r2SCAN on HSE06 geometries gives Ga on In's site next to interstitial F in bixbyite In2O3 (space group Ia-3) (charge 0, spin 1/2, on the In site with 6 O at a mean 2.18 Å, about C1 symmetry, nucleus: In with 6 O at 2.13 to 2.24 Å, 4.47 Å from the atom with the most spin) (remark: the isotropic part lacks core polarization) an isotropic ¹¹⁵In hyperfine coupling a of -34.4 MHz and an axial ¹¹⁵In hyperfine coupling b (A∥ = a + 2b) of 3.08 MHz.